orthorhombic CeN$_{3}$P (Cmcm)
functional: r²SCAN + spin-orbit coupling
energy separation of the spin-split valence bands: 0.00 meV
valence-band spin-splitting constant: 0.00 eV Å
spin splitting Δ$_{CB}$: 0.00 meV
coefficient α of the linear-in-k spin splitting in the conduction band: 0.00 eV Å

orthorhombic AlCuS$_{4}$Zr (Imma)
functional: r²SCAN + spin-orbit coupling
energy separation of the spin-split valence bands: 0.00 meV
valence-band spin-splitting constant: 0.00 eV Å
spin splitting Δ$_{CB}$: 0.00 meV
coefficient α of the linear-in-k spin splitting in the conduction band: 0.00 eV Å